r2SCAN+rVV10 with HSE06 band edges gives a La-for-Sr substitution in Sr2AlGeP (space group P2_1/m) (Wyckoff position 2e at (0.23, 0.25, 0.96)) a donor level (0/+1) above Ev of 0.67 eV and a donor ionization energy (0/+1) of 0.02 eV.

PBE0 predicts that La on Zr's site next to Ta on Hf's site in HfZrO4 (space group Pc) (an ordered alloy) (remark: some electrons of La_Zr–Ta_Hf(-4) may be the host's own) has a transition level (-4/-1) above Ev of 5.54 eV.

HSE06 gives Sn on Hf's site next to a vacancy of Hf in monoclinic HfO2 (space group P21/c) (remark: the host may rearrange around Sn_Hf–v_Hf(-1); the host may rearrange around Sn_Hf–v_Hf(-2); Sn_Hf–v_Hf can rearrange into a lower defect) a double acceptor level (-2/-1) above Ev of 2.01 eV and a double acceptor level (-2/-1) below Ec of 3.68 eV.

r2SCAN+rVV10 with HSE06 band edges predicts that a vacancy on the Mg sublattice in MgCd2Se2S (space group Cmc2_1) has a transition level (0/+2) above Ev of 0.71 eV, a transition level (0/+2) below Ec of 1.75 eV, a double acceptor level (-2/-1) above Ev of 1.36 eV and a double acceptor level (-2/-1) below Ec of 1.11 eV.

PBE0 predicts that Ga on In's site next to interstitial O in bixbyite In2O3 (space group Ia-3) (remark: Ga_In–O_i(-2) is lower with its parts further apart; at or just beyond a band edge in HSE06) has a transition level (-2/0) above Ev of 3.18 eV and a transition level (-2/0) below Ec of 0.12 eV.

HSE06 gives an Al-for-Mg substitution in MgHg2S3 (space group Imm2) a donor level (0/+1) above Ev of 1.53 eV and a donor ionization energy (0/+1) of 0.01 eV.

r2SCAN with HSE06 band edges gives In on Ca's site in CaIn2S4 (space group Cccm) a donor level (0/+1) above Ev of 1.49 eV, a donor ionization energy (0/+1) of 1.61 eV, an acceptor ionization energy (-1/0) of 1.68 eV and an acceptor level (-1/0) below Ec of 1.43 eV.

HSE06 gives an oxygen–zinc divacancy in ZnO (remark: at or just beyond a band edge in HSE06) a transition level (-2/0) above Ev of 2.60 eV and a transition level (-2/0) below Ec of -0.07 eV.